Simulation summary

LDA gives MgZn2HgSeTe3 (space group Pm) (remark: doubtful: it includes the strain energy of another functional's geometry) an energy of mixing from MgZn3SeTe3 and MgHg3SeTe3 in the Pmm2 structure of 3.834 meV/atom.